Formula; Space group; System; Theory; Remark; Result; lab value
SrNiGe₂; Cmmm, No. 65; (100) slab, 4.1 Å thin film; HSEsol; -; density of states within about 0.2 eV of the Fermi level 0.361 states/eV per atom; -
TiAuAl; P6₃/mmc, No. 194; -; r²SCAN+D3(BJ)+SOC; -; density of states within about 0.2 eV of the Fermi level 0.851 states/eV per atom; -
Ta₄GaGeC₂; P6̄m2, No. 187; -; HSE06 hybrid DFT; -; density of states within about 0.2 eV of the Fermi level 0.292 states/eV per atom; -
TiVO4; -; (110) film, about 14 Å thick ({112} on the underlying tetragonal axes); DFT (PBEsol); -; "density of states within about 0.2 eV of the Fermi level 0.277 states/eV per atom; spin polarisation near the Fermi level 75.01 %; largest spin moment on one atom 1.027 μB"; -
CoNiCuAl; F4̄3m, No. 216; -; SCAN+rVV10; -; "density of states within about 0.2 eV of the Fermi level 0.624 states/eV per atom; mean Fermi velocity 3.147 10⁵ m/s"; -
MoRuNi; P2₁/m, No. 11; (010) slab, 10.6 Å thin film; DFT (PBEsol); -; density of states within about 0.2 eV of the Fermi level 1.080 states/eV per atom; -
LaPdSn2; Cmcm; (001) surface, 6.9 Å film; DFT (PBEsol); -; density of states within about 0.2 eV of the Fermi level 0.913 states/eV per atom; -
Sc₅Ru₄In; P4/mmm, No. 123; (101) slab, 12.6 Å thin film; r²SCAN+rVV10; -; density of states within about 0.2 eV of the Fermi level 0.706 states/eV per atom; -
φ-AgIn2; I4/mcm; (100) surface, 10.2 Å film; vdW-DF-cx; -; density of states within about 0.2 eV of the Fermi level 0.451 states/eV per atom; -
V₂Pt₃Zn; P4/mmm, No. 123; -; DFT (PBEsol); -; "density of states within about 0.2 eV of the Fermi level 0.591 states/eV per atom; shear modulus (Hill average) 121.2 GPa; Young's modulus (Hill average) 311.2 GPa; elastic constant C11 492.2 GPa; elastic constant C12 87.04 GPa; elastic constant C13 164.0 GPa"; -
Ti₆Ga₂C; Fm3̄m, No. 225; -; HISS; -; "density of states within about 0.2 eV of the Fermi level 0.381 states/eV per atom; spin polarisation near the Fermi level -28.44 %; largest spin moment on one atom 0.700 μB"; -
CuGa2Te4; -; (101) film, about 10 Å thick (on the ordered crystal's own axes), with S for the outermost Te; DFT (PBEsol); -; density of states within about 0.2 eV of the Fermi level 0.589 states/eV per atom; -
Nb₄W₃Mo₄; -; (110) slab, thickness t ≈ 9 Å (ordered-cell indices), Cr substitution at the outermost W sites; HSE06 hybrid DFT; -; density of states within about 0.2 eV of the Fermi level 0.587 states/eV per atom; -
Y₃RhGa₃Sn₂; P6̄2m, No. 189; (101̄0) slab, 18.6 Å thin film; optB86b-vdW; -; density of states within about 0.2 eV of the Fermi level 0.401 states/eV per atom; -
Co2PtNi2Al5; -; (101) film, about 8 Å thick (on the ordered crystal's own axes), with Si for the outermost Al; HSE06 hybrid DFT; -; "density of states within about 0.2 eV of the Fermi level 0.273 states/eV per atom; spin polarisation near the Fermi level 2.56 %; largest spin moment on one atom 1.816 μB"; -
Zr₂VSe₆; R3̄, No. 148; isolated sheet, 1L; r²SCAN+D3(BJ); doubtful; density of states within about 0.2 eV of the Fermi level 0.316 states/eV per atom; -
Hf₂NbAl; Cmcm, No. 63; (010) slab, 9.9 Å thin film; HSEsol; -; density of states within about 0.2 eV of the Fermi level 0.911 states/eV per atom; -
Fr3Bi; Fm-3m; (110) surface, 9.9 Å film; r²SCAN+SOC; doubtful; density of states within about 0.2 eV of the Fermi level 0.588 states/eV per atom; -
Hf5TaRu6; Immm; (001) surface, 20.3 Å film; r²SCAN+SOC; -; density of states within about 0.2 eV of the Fermi level 0.435 states/eV per atom; -
Cr₂Rh₃Zn; P4/mmm, No. 123; (110) slab, 4.2 Å thin film; r2SCAN meta-GGA; -; "density of states within about 0.2 eV of the Fermi level 1.013 states/eV per atom; spin polarisation near the Fermi level 64.31 %; largest spin moment on one atom 3.286 μB"; -
TiNbSi; P6̄2m, No. 189; -; r2SCAN meta-GGA; -; density of states within about 0.2 eV of the Fermi level 0.751 states/eV per atom; -
FePt₂Au; -; (112̄0) slab, approximately 8 Å thick, with Li on the outermost Au sites; DFT (PBEsol); -; "density of states within about 0.2 eV of the Fermi level 0.776 states/eV per atom; spin polarisation near the Fermi level -36.45 %; largest spin moment on one atom 3.114 μB"; -
Ni₂SnTe₂; P6₃/mmc, No. 194; isolated sheet, 3L; r²SCAN+D3(BJ); -; density of states within about 0.2 eV of the Fermi level 0.589 states/eV per atom; -
holmium antimonide; Fm3̄m, No. 225; -; DFT (PBEsol); -; "density of states within about 0.2 eV of the Fermi level 8.827 states/eV per atom; mean Fermi velocity 0.318 10⁵ m/s; spin polarisation near the Fermi level -96.48 %; largest spin moment on one atom 3.609 μB"; ordered moment = 9.3 μB (for Ho)